{"compound": "Cu₂Rh₂La₃Ge₂Si₂", "space_group": "Immm, no. 71", "method": "DFT-r2SCAN", "DOS at E_F [per eV per atom]": 0.54}
{"compound": "Ag₃Ba", "space_group": "R3̄m, no. 166", "method": "DFT-r2SCAN", "reflectance at a wavelength of 450 nm [%]": 56, "reflectance at a wavelength of 550 nm [%]": 59, "reflectance at a wavelength of 633 nm [%]": 62, "reflectance at a wavelength of 650 nm [%]": 63}